We ran HSE06 hybrid DFT on O vacancy with added H near the amorphous HfO2/amorphous InGaZnO4 interface (1.1 Å into the a-HfO2 from interface 1) (remark: one site in one model; the defect moves or rebonds away from this site; a lower state of another sort isn't counted; a lower structure may be missing; the passivant doesn't stay bonded at the defect; its depth differs with its charge; not checked against measurements) and found that its E_bind of H (isolated-atom reference, positive = stable against loss of the atom), same charge +2 with and without the atom is -0.23 eV.

We ran HSE06 hybrid DFT on C_O+H near the a-SiO2/a-InGaZnO4 interface (model 2) (6.6 Å into the a-InGaZnO4 from interface 1) (remark: one site in one model; includes a wider rearrangement of the stack; an unsure charge correction; not checked against measurements) and found that its binding energy of H relative to a free H atom (positive if bound), Fermi level at the CBM of amorphous InGaZnO4 is 3.06 eV.

When O vacancy with added H near the amorphous HfO2/amorphous Al2O3 interface (1.9 Å into the a-HfO2 from interface 1) is calculated with HISS (remark: one site in one model; the defect moves or rebonds away from this site; a lower structure may be missing; the passivant doesn't stay bonded at the defect; a nearby site is lower; a lower state of another sort isn't counted; includes a wider rearrangement of the stack; its depth differs with its charge; not checked against measurements), the E_bind of H (isolated-atom reference, positive = stable against loss of the atom), same charge +2 with and without the atom is -1.07 eV.

We ran r2SCAN meta-GGA on a Si vacancy with added H near the interface of SiO2 on 4H-SiC(11-20) (2.3 Å deep in the 4H-SiC, measured from interface 1) (remark: one site in one model; not checked against measurements) and found that its E_bind of H (isolated-atom reference, positive = stable against loss of the atom), same charge -2 with and without the atom is 4.23 eV, its E_bind of H (isolated-atom reference, positive = stable against loss of the atom), same charge -3 with and without the atom is 4.27 eV and its H binding energy relative to the gas-phase atom (positive when bound, electron chemical potential at the 4H-SiC CBM) is 4.23 eV.

We ran HSE06 hybrid DFT on O vacancy with added H near the amorphous La2O3/amorphous SiO2 interface (0.3 Å into the a-SiO2 from interface 1) (remark: one site in one model; not checked against measurements) and found that its E_bind of H (isolated-atom reference, positive = stable against loss of the atom), same charge +1 with and without the atom is 4.03 eV, its E_bind of H (isolated-atom reference, positive = stable against loss of the atom), same charge 0 with and without the atom is 1.75 eV and its hydrogen binding energy (positive when bound, relative to the free atom) for a midgap Fermi level in amorphous La2O3 is 3.62 eV.

When V_O + H near the interface of o-Hf0.5Zr0.5O2(100) on amorphous Al2O3 (0.0 Å into the a-Al2O3 from interface 1) is calculated with r2SCAN meta-GGA (remark: one site in one model; not checked against measurements), the E_bind of H (isolated-atom reference, positive = stable against loss of the atom), same charge +1 with and without the atom is 3.58 eV, the E_bind of H (isolated-atom reference, positive = stable against loss of the atom), same charge 0 with and without the atom is 3.00 eV, the E_bind of H (isolated-atom reference, positive = stable against loss of the atom), same charge -1 with and without the atom is 3.22 eV and the binding energy (positive if bound) relative to a free H atom (Fermi level at the CBM of orthorhombic Hf0.5Zr0.5O2) is 3.18 eV.

When O-site N with added H close to the a-Al2O3/a-InGaZnO4 interface (0.6 Å into the a-InGaZnO4 from interface 2) is calculated with HSE06 hybrid DFT (remark: one site in one model; the passivant doesn't stay bonded at the defect; not checked against measurements), the E_bind of H (isolated-atom reference, positive = stable against loss of the atom), same charge +1 with and without the atom is 3.28 eV.

When a Si vacancy with added H near the interface of HfO2/SiO2 on Si0.75Ge0.25(001) strained to Si (Si0.75Ge0.25 side, 3.1 Å from interface 1, i.e. the upper (001) face of Si0.75Ge0.25 meeting SiO2) is calculated with HISS (remark: one site in one model; a nearby site is lower; a lower state of another sort isn't counted; not checked against measurements), the E_bind of H (isolated-atom reference, positive = stable against loss of the atom), same charge -1 with and without the atom is 3.23 eV and the H binding energy E_b (free-atom reference, positive if bound, E_F at Si0.75Ge0.25 midgap) is 3.45 eV.

When an O vacancy with added H near the interface of amorphous HfO2 on amorphous SiO2 (0.8 Å into the amorphous SiO2 from interface 1) is calculated with r2SCAN meta-GGA (remark: one site in one model; not checked against measurements), the E_bind of H (isolated-atom reference, positive = stable against loss of the atom), same charge +1 with and without the atom is 3.56 eV, the E_bind of H (isolated-atom reference, positive = stable against loss of the atom), same charge 0 with and without the atom is 0.59 eV and the hydrogen binding energy (positive when bound, relative to the free atom) for a midgap Fermi level in amorphous HfO2 is 2.09 eV.

We ran HSE06 hybrid DFT on V_O + H near the Si4O5N2/Si(001) interface (1.5 Å into the a-Si4O5N2 from interface 1) (remark: one site in one model; the passivant doesn't stay bonded at the defect; its rebonding leaves an atom further out short of a bond; not checked against measurements) and found that its E_bind of H (isolated-atom reference, positive = stable against loss of the atom), same charge 0 with and without the atom is 1.12 eV.

We ran HISS on C on N's site with added H near the interface of Al2O3 on GaN(0001) (1.5 Å into the GaN from its (0001) gallium-face interface with Al2O3 (interface 1)) (remark: one site in one model; includes a wider rearrangement of the stack; its depth differs with its charge; not checked against measurements) and found that its E_bind of H (isolated-atom reference, positive = stable against loss of the atom), same charge +4 with and without the atom is 3.40 eV, its E_bind of H (isolated-atom reference, positive = stable against loss of the atom), same charge +3 with and without the atom is 2.70 eV and its E_bind of H (isolated-atom reference, positive = stable against loss of the atom), same charge +2 with and without the atom is 2.66 eV.

When Zn on Ga's site with added H near the interface of Si3N4 on the polar faces of GaN (3.5 Å into the GaN from its (0001) gallium-face interface with Si3N4 (interface 1)) is calculated with r2SCAN meta-GGA (remark: one site in one model; its depth differs with its charge; not checked against measurements), the energy gain upon attaching an isolated hydrogen atom with the electron chemical potential at the VBM of GaN is 4.74 eV, the H binding energy E_b (free-atom reference, positive if bound, E_F at GaN midgap) is 3.56 eV and the energy released on binding a free H atom with the Fermi level at the bottom of the GaN conduction band is 2.38 eV.

We ran r2SCAN meta-GGA on W on Ga's site with added H near the interface of amorphous SiO2 on β-Ga2O3(-201) (β-Ga2O3, d = 2.6 Å from interface 1) (remark: one site in one model; includes a wider rearrangement of the stack; its depth differs with its charge; not checked against measurements) and found that its E_bind of H (isolated-atom reference, positive = stable against loss of the atom), same charge +1 with and without the atom is 2.27 eV and its binding energy (positive if bound) relative to a free H atom (Fermi level at the CBM of β-Ga2O3) is 2.27 eV.

We ran r2SCAN meta-GGA on C on O's site with added H near the interface of amorphous Al2O3 on β-Ga2O3(-201) (β-Ga2O3, d = 3.4 Å from interface 1) (remark: one site in one model; not checked against measurements) and found that its E_bind of H (isolated-atom reference, positive = stable against loss of the atom), same charge +2 with and without the atom is 2.85 eV, its E_bind of H (isolated-atom reference, positive = stable against loss of the atom), same charge +1 with and without the atom is 3.59 eV, its E_bind of H (isolated-atom reference, positive = stable against loss of the atom), same charge 0 with and without the atom is 3.97 eV, its E_bind of H (isolated-atom reference, positive = stable against loss of the atom), same charge -1 with and without the atom is 4.10 eV and its binding energy (positive if bound) relative to a free H atom (Fermi level at the CBM of β-Ga2O3) is 4.10 eV.

When O-site C with added H close to the a-Al2O3/a-In3GaZn2O8 interface (2.3 Å into the a-In3GaZn2O8 from interface 1) is calculated with HISS (remark: one site in one model; includes a wider rearrangement of the stack; an unsure charge correction; the passivant doesn't stay bonded at the defect; its depth differs with its charge; not checked against measurements), the H binding energy with E_F at the valence band edge of a-In3GaZn2O8 (free-atom reference, positive = bound) is 5.81 eV and the hydrogen binding energy (positive when bound, relative to the free atom) for a midgap Fermi level in amorphous In3GaZn2O8 is 4.22 eV.

We ran r2SCAN meta-GGA on a Zn vacancy with added H near the interface of amorphous Al2O3 on ZnO(11-20) (2.3 Å into the ZnO from interface 1) (remark: one site in one model; not checked against measurements) and found that its E_bind of H (isolated-atom reference, positive = stable against loss of the atom), same charge +1 with and without the atom is 4.75 eV, its E_bind of H (isolated-atom reference, positive = stable against loss of the atom), same charge 0 with and without the atom is 5.10 eV, its E_bind of H (isolated-atom reference, positive = stable against loss of the atom), same charge -1 with and without the atom is 5.06 eV, its energy gain upon attaching an isolated hydrogen atom with the electron chemical potential at the VBM of ZnO is 5.04 eV, its H binding energy E_b (free-atom reference, positive if bound, E_F at ZnO midgap) is 4.95 eV and its energy released on binding a free H atom with the Fermi level at the bottom of the ZnO conduction band is 4.33 eV.

When substitutional C at the O site with added H near the interface between amorphous Al2O3 and bixbyite In2O3(001) (site in bixbyite In2O3, depth 2.5 Å, origin at interface 1) is calculated with HSE06 hybrid DFT (remark: one site in one model; the defect moves or rebonds away from this site; an unsure charge correction; the passivant doesn't stay bonded at the defect; includes a wider rearrangement of the stack; its depth differs with its charge; not checked against measurements), the E_b(H) (isolated-atom reference, E_F = E_V of bixbyite In2O3, positive if bound) is 6.04 eV and the binding energy with respect to free atomic hydrogen for a mid-gap Fermi level in bixbyite-type In2O3 (positive means favourable) is 4.74 eV.

When O-site N with added H close to the a-Al2O3/a-InGa3Zn2O8 interface (0.2 Å into the a-InGa3Zn2O8 from interface 1) is calculated with HSE06 hybrid DFT (remark: one site in one model; a nearby site is lower; a lower state of another sort isn't counted; includes a wider rearrangement of the stack; an unsure charge correction; the passivant doesn't stay bonded at the defect; its depth differs with its charge; not checked against measurements), the H binding energy with E_F at the valence band edge of a-InGa3Zn2O8 (free-atom reference, positive = bound) is 6.21 eV.

When V_O + H near the interface of o-Hf0.5Zr0.5O2(100) on amorphous SiO2 (5.7 Å into the a-SiO2 from interface 1) is calculated with HSE06 hybrid DFT (remark: one site in one model; includes a wider rearrangement of the stack; the passivant doesn't stay bonded at the defect; its depth differs with its charge; not checked against measurements), the E_bind of H (isolated-atom reference, positive = stable against loss of the atom), same charge +2 with and without the atom is 0.67 eV.

When an O vacancy with added H near the interface of SiO2 on the polar faces of GaN (1.4 Å into the amorphous SiO2 from interface 2, the N face, (000-1), of GaN against SiO2) is calculated with HSE06 hybrid DFT (remark: one site in one model; the passivant doesn't stay bonded at the defect; not checked against measurements), the E_bind of H (isolated-atom reference, positive = stable against loss of the atom), same charge +1 with and without the atom is 3.87 eV and the energy released on binding a free H atom with the Fermi level at the bottom of the GaN conduction band is 1.93 eV.

When nitrogen substituting for silicon with added hydrogen close to the interface between Si3N4 and Si(001) (2.1 Å on the silicon side of interface no. 1) is calculated with HSE06 hybrid DFT (remark: one site in one model; includes a wider rearrangement of the stack; its depth differs with its charge; not checked against measurements), the E_bind of H (isolated-atom reference, positive = stable against loss of the atom), same charge -1 with and without the atom is 2.82 eV.

We ran HISS on Si on Ga's site with added H near the interface of pseudomorphic Al0.25Ga0.75N on GaN(0001) (4.2 Å into the Al0.25Ga0.75N from interface 1, the Ga face, (0001), of GaN against Al0.25Ga0.75N) (remark: one site in one model; not checked against measurements) and found that its energy released on binding a free H atom with the Fermi level at the bottom of the GaN conduction band is 1.50 eV.

We ran HISS on In-site Al with added H close to the a-HfO2/a-In2O3 interface (3.0 Å into the a-In2O3 from interface 1) (remark: one site in one model; its depth differs with its charge; not checked against measurements) and found that its H binding energy with E_F at the valence band edge of a-In2O3 (free-atom reference, positive = bound) is 6.22 eV and its hydrogen binding energy (positive when bound, relative to the free atom) for a midgap Fermi level in amorphous In2O3 is 4.74 eV.

We ran r²SCAN+rVV10 on an O dangling bond (backed by two Hf) with added H near the interface of amorphous HfO2 on monolayer WS2 (1.2 Å into the amorphous HfO2 from interface 2) (remark: one site in one model; a lower structure may be missing; not checked against measurements) and found that its E_b relative to an isolated H atom (positive if bound), E_F at the valence-band maximum of monolayer WS2 is 4.54 eV, its binding energy (positive if bound) relative to a free H atom, Fermi level at mid-gap of monolayer WS2 is 3.69 eV and its E_b relative to an isolated H atom (positive if bound), E_F at the conduction-band minimum of monolayer WS2 is 2.83 eV.